Computed values

At the r²SCAN level, Sc12Co6Ge in Im-3 shows a net magnetic moment μ of 0.0 μB per atom.
According to r²SCAN+U, Ni3O6Rh2 in C2/m has a net magnetic moment μ of 0.0 μB per atom.
According to r²SCAN, Ti2MoCu in P4/mmm has a net magnetic moment μ of 0.0 μB per atom.
According to r²SCAN, Ba2F2MgO2 in I4/mmm has a net magnetic moment μ of 0.0 μB per atom.
At the r²SCAN level, V2AsSe in P-6m2 shows a net magnetic moment μ of 0.0 μB per atom.
At the r²SCAN level, Al3MoZr2 in P63/mmc shows a net magnetic moment μ of 0.1 μB per atom.
According to r²SCAN, Rh4Y3 in R-3 has a net magnetic moment μ of 0.0 μB per atom.
At the r²SCAN+rVV10 level, AgLaOTe in P4/nmm shows a net magnetic moment μ of 0.0 μB per atom.
According to r²SCANh, Ga2O7Si2 in P21/c has a net magnetic moment μ of 0.0 μB per atom.
At the HSE06 level, AcKMnO6W in Pc shows a net magnetic moment μ of 0.0 μB per atom.
At the r²SCAN level, InS6Sc8Se6 in C2/m shows a net magnetic moment μ of 0.0 μB per atom.
At the HSE06 level, Al3O6Sc in R3 shows a net magnetic moment μ of 0.0 μB per atom.
At the r²SCAN level, CrGeRbS2Se2 in R3 (remark: the magnetic order is undecided) shows a net magnetic moment μ of 0.4 μB per atom.
According to HSEsol, S24SbSc23Te12 in Pmm2 has a net magnetic moment μ of 0.0 μB per atom.
At the r²SCAN level, Ag37Bi2 in P-3 shows a net magnetic moment μ of 0.0 μB per atom.
According to r²SCAN+rVV10, AsCuGeTe in C2/m has a net magnetic moment μ of 0.0 μB per atom.
At the HSE06 level, AsHoOZn in R-3m (remark: 4f moments left out) shows a net magnetic moment μ of 0.0 μB per atom.
According to r²SCAN, AlCuMg14O16 in Pmmm has a net magnetic moment μ of 0.0 μB per atom.
At the r²SCAN level, pyrochlore NaO3Sb shows a net magnetic moment μ of 0.0 μB per atom.
According to r²SCAN, MnNb2O6 in P21/c has a net magnetic moment μ of 0.0 μB per atom.
According to r²SCAN+rVV10, V6WSe10S4 in R3 (remark: the magnetic order is undecided) has a net magnetic moment μ of 0.3 μB per atom.
According to r²SCAN, N3NaSi2 in Cmc21 has a net magnetic moment μ of 0.0 μB per atom.
According to r²SCAN, HfSbY in I4/mmm (remark: the magnetic order is undecided) has a net magnetic moment μ of 0.1 μB per atom.
According to r²SCAN, ReRuAlSi2 in I4mm has a net magnetic moment μ of 0.0 μB per atom.
At the r²SCAN level, SrY3Sc4S8 in P2/m shows a net magnetic moment μ of 0.0 μB per atom.
According to r²SCAN, trirutile O6Sb2Zn has a net magnetic moment μ of 0.0 μB per atom.
According to r²SCAN, GaMn3N in Cmcm has a net magnetic moment μ of 0.6 μB per atom.
According to r²SCAN+rVV10, BiScZr in I4/mmm has a net magnetic moment μ of 0.0 μB per atom.
According to r²SCAN, Ba3Sr9Bi4Br12 in Pmmm has a net magnetic moment μ of 0.0 μB per atom.
At the r²SCAN+rVV10 level, AsGa3In2O10 in P-3 shows a net magnetic moment μ of 0.0 μB per atom.
According to r²SCAN, ThCo4Pb in I-4m2 has a net magnetic moment μ of 1.0 μB per atom.
At the r²SCAN level, BaSe2SiTe in Pnma shows a net magnetic moment μ of 0.0 μB per atom.